DFT results

- CeMn₂O₅Ra (P4/mmm): r2SCAN+U sizes of spin moments (with spin-orbit coupling, Ce) 0.67 μB, sizes of spin moments (with spin-orbit coupling, Mn) 3.82 μB, net spin moment (with spin-orbit coupling) 0.67 μB per formula unit
- Cl₆HgLiNp (P312): r2SCAN+rVV10 sizes of spin moments (with spin-orbit coupling, Np) 3.44 μB
- NpO₆Te (R3̄): r2SCAN sizes of spin moments (with spin-orbit coupling, Np) 0.94 μB
- TlCrOsO6 (P312): r2SCAN sizes of spin moments (with spin-orbit coupling, Cr) 2.13 μB, sizes of spin moments (with spin-orbit coupling, Os) 0.72 μB
- Co₄Ir₅ (Immm): r2SCAN sizes of spin moments (with spin-orbit coupling, Co) 1.91 μB
- BrF₄Pu₂ (R3̄m): r2SCAN sizes of spin moments (with spin-orbit coupling, Pu) 4.68 μB, net spin moment (with spin-orbit coupling) 10.71 μB per formula unit
- RbTl2VBr6 (R-3): r2SCAN+U+rVV10 sizes of spin moments (with spin-orbit coupling, V) 1.85 μB, net spin moment (with spin-orbit coupling) 2.00 μB per formula unit
- Au₃NiPd₄ (I4/mmm): r2SCAN sizes of spin moments (with spin-orbit coupling, Ni) 1.24 μB, sizes of spin moments (with spin-orbit coupling, Pd) 0.15 μB, net spin moment (with spin-orbit coupling) 1.82 μB per formula unit